Crystal  Symmetry  Case  Theory  Remark  Result  experiment
cubic AlSb  -  -  DFT-HSE06  -  computed smallest direct gap 2.31 eV  smallest direct gap 2.3 eV (zincblende, 0 K, at zone centre)
Au4Be3  P4/mmm  -  DFT-r2SCAN  -  shear modulus G 39 GPa; Young's modulus 108 GPa  -
TiAl4  I4/m  -  DFT-r2SCAN  -  bulk modulus B0 105 GPa  -
TiV3O8  P1  -  Boltzmann equation in r2SCAN+U  without scattering by spins  r2SCAN+U Boltzmann-transport phonon thermal conductivity anisotropy factor (highest/lowest direction) at T = 300 K 1.31; lattice thermal conductivity along the least conductive direction at 300 K (BTE, r2SCAN+U) 6.25 W/mK; r2SCAN+U direction-averaged lattice thermal conductivity κL at 300 K 7.06 W/mK  -
Na2LiAgAu2Se3  C2/m  -  r2SCANh  -  computed smallest direct gap 2.95 eV; computed electronic band gap Eg with SOC included 2.68 eV; calculated density 5.80 g cm⁻³; signed distance to the hull of all other phases (positive above) 51 meV per atom  -
Cu7S3Cl4  R3  (11-20) surface  DFT-r2SCAN  -  specific surface energy 0.26 J m-2  -
Rb3KBa4Ti4Nb4O24  R3m  -  DFT-PBEsol  -  volume 13.0 Å3/atom  -
AlSi3C3N  Pmn21  -  DFT-HSE06  -  computed smallest direct gap 2.35 eV; calculated density 3.24 g cm⁻³  -
CuSF  P-1  (-111)-oriented surface  DFT-r2SCAN  -  specific surface energy 0.35 J m-2  -
Cs2Tl2PdSn2Te9  P4/mbm  -  Boltzmann equation in r2SCAN+rVV10  -  r2SCAN BTE coherent share of κ_lat at 300 K 41.15 %; ratio of κL in the most conductive direction to that in the least conductive at 300 K (Boltzmann transport, r²SCAN) 1.32; lattice contribution to the thermal conductivity along the least conducting axis at 300 K, calculated by solving the BTE with the r²SCAN functional 0.27 W/mK; mean relative phonon linewidth at 300 K (BTE, r2SCAN) 5.78 %; average κ_lat (r2SCAN+vdW, 300 K) 0.30 W/mK  -
MgHfO3  R3c  -  Boltzmann equation in r2SCAN  -  r2SCAN BTE coherent share of κ_lat at 300 K 2.29 %; ratio of κL in the most conductive direction to that in the least conductive at 300 K (Boltzmann transport, r²SCAN) 1.19; lattice contribution to the thermal conductivity along the least conducting axis at 300 K, calculated by solving the BTE with the r²SCAN functional 11.36 W/mK; mean relative phonon linewidth at 300 K (BTE, r2SCAN) 1.33 %; κl,avg (300 K, phonon BTE, r2SCAN) 12.08 W/mK  -
Zn3Ga4N6  Pnnm  -  DFT-HSE06  -  computed energy band gap 1.72 eV  -
CaSnN2  I-42d  -  r2SCAN+rVV10  -  magnetization M 0.00 μB per atom  -
LaTiRuO6  P6322  -  r2SCAN+U  -  site magnetic moment (max.) 1.60 μ_B; saturation magnetisation μ_0M_s 0.00 T; ferromagnetic stabilization energy relative to the lowest competing magnetic order -9 meV per magnetic atom  -
LaTiN2  P4/nmm  -  DFT (LDA)  -  E_form -1.78 eV per atom  -
YAlH6  R-3m  -  r2SCAN+rVV10  -  calculated density 3.03 g cm⁻³; signed distance to the hull of all other phases (positive above) 34 meV per atom; energy of cohesion 3.14 eV per atom  -